Calculated properties

* As diffusion within the Σ5 symmetric tilt grain boundary with (310) boundary plane and [001] tilt axis in fcc Cu: r2SCAN (remark: this method missed its lab check) segregation energy from its most stable site in bulk Cu (negative if bound) -0.65 eV